DFT results

When the (100) surface plane of monoclinic Mg$_{2}$Ti$_{3}$O$_{8}$ (No. 12) (t$_{film}$ = 14.6 Å) is calculated with GGA-PBEsol, the theoretical band gap is 2.56 eV.
We ran PBE0@PBE on the (11-20) surface of wurtzite MgTe (P63mc) (13.7 Å film) and found that its theoretical band gap is 4.08 eV. In experiments on bulk MgTe (β, wurtzite, P63mc), the band gap is 3.49 eV (direct).
We ran HSEsol on rhombohedral CuYOS (No. 160) and found that its theoretical band gap is 2.13 eV.
We ran HSE06@PBE on Li4HfZrO6 (C2) and found that its theoretical band gap is 6.03 eV.
We ran HSE06@PBE on Al3InGa4O12 (P-3m1) and found that its theoretical band gap is 3.72 eV.
We ran PBE0@PBE on CuPt-ordered In$_{0.5}$Ga$_{0.5}$P and found that its theoretical band gap is 1.85 eV. Experiment gives it a band gap of 1.8 eV (spontaneously ordered sample, approximate value).
When monoclinic YInScAlN$_{4}$ (No. 10) is calculated with r2SCAN0, the theoretical band gap is 3.69 eV.
When the (010) surface plane of monoclinic Cd$_{3}$ZnS$_{2}$Se$_{2}$ (No. 8) (t$_{film}$ = 10.3 Å) is calculated with HSE, the theoretical band gap is 2.73 eV.
We ran HSEsol on rhombohedral ordered Sc$_{0.6}$In$_{0.4}$N (No. 166) and found that its theoretical band gap is 2.27 eV.
When monoclinic Cd$_{3}$ZnSeSTe$_{2}$ (No. 8) is calculated with GGA-PBE, the theoretical band gap is 0.50 eV.
When the (110) surface plane of tetragonal ordered Mg$_{0.5}$Cd$_{0.5}$Se (No. 122) (t$_{film}$ = 4.2 Å) is calculated with PBE+D3, the theoretical band gap is 2.45 eV.
When monoclinic InGa$_{2}$Al$_{3}$P$_{6}$ (No. 8) is calculated with r²SCAN, the theoretical band gap is 1.79 eV.
We ran HSE06@PBE on the (100) surface plane of beta-InGaO$_{3}$ (t$_{film}$ = 19.4 Å) (remark: doubtful: differences from other cells or methods may come from unequal k-meshes, smearings or other settings) and found that its theoretical band gap is 3.13 eV. In experiments on bulk InGaO3 (β-Ga2O3 type, C2/m), the band gap is 3.3 eV (approximate).
When rhombohedral ordered In$_{0.2}$Al$_{0.8}$P (No. 160) is calculated with PBE+D3(BJ), the theoretical band gap is 1.17 eV.
When monoclinic TaWGe$_{2}$Si$_{2}$ (No. 12) is calculated with GGA-PBE, the theoretical band gap is 0.00 eV.
When cubic ZnS$_{2}$ (No. 205) is calculated with LDA, the theoretical band gap is 1.21 eV. In experiments on ZnS2 (Pa-3), the band gap is 2.7 eV.